Formula, System, Method, Remark, "E_seg^FS, substitutional solute from bulk TiSi2 to the TiSi2 fracture surface (negative = bound) [eV]"
Ru substituting for Ti at the coincidence interface of C54 TiSi2(001) with Ru(0001), "0.79 nm² of interface per impurity atom, 1:3 surface cell coincidence, in-plane misorientation 29.9°, Ru slab strained by 2% and 1.4%, a axis shortest and c axis longest", r2SCAN meta-GGA, "not checked against measurements; an idealized interface, with no sites tried inside the Ru; the conductor would break within itself first", -0.64